Computed values

According to PBEsol, AgAu2 (100) (Cmcm) (film thickness 8.2 Å) has a surface energy of 1.18 J/m².

According to r2SCAN, Pd at the Sn position in Sn2Ir (Fm-3m) (1-in-16 replacement) has a density of states within about 0.4 eV of the Fermi level of 0.452 states/eV per atom.

According to SOGGA, CuRhCa3 (001) (Pmmn) (film thickness 12.9 Å) has a density of states within about 0.2 eV of the Fermi level of 0.424 states/eV per atom.

According to AM05, NbMnO4 (100) (I-4m2) (film thickness 7.8 Å) has a density of states within about 0.2 eV of the Fermi level of 0.201 states/eV per atom, a spin polarisation near the Fermi level of 99.92 % and a largest spin moment on one atom of 3.660 μB.

At the PBEsol level, AgLiSO4 (100) (I-4) (film thickness 7.6 Å) shows a surface energy of 0.30 J/m².

According to LAK, MgCdIr2Rh2Al2 (P-4m2) (remark: doubtful) has a density of states within about 0.4 eV of the Fermi level of 0.298 states/eV per atom.

According to HSE06, B at the C position (site 2 of 2) in Hf8C3N2 (C2/m) (1-in-6 replacement) has a density of states within about 0.4 eV of the Fermi level of 0.315 states/eV per atom.

According to PBEsol+DMFT, NbK3SeTe3 (R3m) has a largest lasting moment of a d shell in the paramagnet of 0.000 μB and a largest instantaneous moment of a d shell of 1.689 μB.

At the r2SCAN level, neutral N at an interstitial site in RuMgAs (Pnma) (24-atom host supercell, chemical potentials taken from the elemental phases) shows a defect formation energy of 1.18 eV.

At the SevenNet-l3i5+D3(BJ) (machine-learned potential) level, MgSi2O5 (Cmcm) shows a lowest optical phonon at the zone centre (negative if imaginary) of 150.5 cm⁻¹.

According to rMS-RPBEl, Ta3Re3S11Cl (P-1) (far pair) (remark: doubtful: it includes the strain energy of another functional's geometry) has an interaction energy of the pair (negative for attraction) of 0.282 eV.

At the r2SCAN level, AgCu2LiBa4As4 (Cm) shows a computed band gap of 0.32 eV.

At the vdW-DF3-opt1 level, the (110) surface of SrSc4Zn5 (P4/mmm) (9.6 Å film) shows a work function of 3.62 eV.

According to r2SCAN, Au2RhSc (100) (I4/mmm) (film thickness 9.7 Å) has a mean distance to the nearest neighbour of 2.725 Å, a distance between the film's outermost nuclei of 7.947 Å and a shortest distance between two atoms of 2.563 Å.

At the HSE06 level, the (110) surface of YPtPdIn (F-43m) (11.8 Å film) (remark: doubtful: it includes the strain energy of another functional's geometry) shows a surface energy of 1.06 J/m².

At the vdW-DF-C09 level, BiSnAu (110) (F-43m) (film thickness 7.2 Å) shows a surface energy of 0.69 J/m².

According to PET-OMAD-S (machine-learned potential), the (101) facet of powellite (calcium molybdate) (film thickness 4.7 Å) has a surface energy of 0.45 J/m².

According to HSE06, Pt2Sn4Ta2PSe15 (P3m1) (distant pair) (remark: doubtful: it includes the strain energy of another functional's geometry) has an interaction energy of the pair (negative for attraction) of 0.263 eV.

According to TM, ordered Zr0.5Ti0.5N (P-3m1) (remark: doubtful: it includes the strain energy of another functional's geometry) has an energy of formation of -1.81 eV per atom.

According to HSE03, RuLa (P63/mmc) (remark: doubtful) has a density of states within about 0.4 eV of the Fermi level of 0.407 states/eV per atom.

According to HSEsol, a thin (010)-oriented layer of ZnBaP (thickness: approx. 12 Å, indexing: ordered cell, substitution: Hg for outermost Zn) has an ionization potential of 3.68 eV.

According to r²SCAN+SOC, PdNb4Ta5 (110) (P4/mmm) (film thickness 9.3 Å) has a density of states within about 0.2 eV of the Fermi level of 1.046 states/eV per atom.

At the MACE-MPA-0 (machine-learned potential) level, MoVTaC2 (R3m) shows a volume of 11.5 Å³ per atom.

According to LDA, a neutral Na-on-Be antisite in NaBeP (P63/mmc) (54-atom cell, from the pure elements) (remark: doubtful: it includes the strain energy of another functional's geometry) has a defect formation energy of 2.16 eV.

According to HSE06, CoLa2Ba (11-20) (R3m) (film thickness 4.1 Å) (remark: doubtful: it includes the strain energy of another functional's geometry) has a surface energy of 0.42 J/m².

At the PBEsol level, Ga3Co4Mg (11-20) (R-3m) (film thickness 10.1 Å) shows a mean distance to the nearest neighbour of 2.417 Å, a distance between the film's outermost nuclei of 8.917 Å and a shortest distance between two atoms of 2.365 Å.

At the LDA level, ordered In0.5Ga0.5As (010) (Pmc21) (film thickness 7.2 Å) shows an electron affinity of 4.16 eV.

According to HSE06, CuIrMg2O6 (R3) has a density of states within about 0.4 eV of the Fermi level of 0.420 states/eV per atom.

According to PET-OMAD-S (machine-learned potential), Ir2LaSrGe4 (010) (Amm2) (film thickness 4.4 Å) has a surface energy of 0.94 J/m².

According to PBEsol, a (110) film of HfZrCSi (about 12 Å thick (on the ordered crystal's own axes), with Al for the outermost Si) has a work function of 4.57 eV.

At the mBEEF level, Ni2LiSi (110) (Fm-3m) (film thickness 3.9 Å) (remark: doubtful: it includes the strain energy of another functional's geometry) shows a surface energy of 1.29 J/m².

At the HSE06 level, Cu2SiSeTe2 (100) (Cmc21) (film thickness 12.2 Å) shows an electron affinity of 3.74 eV.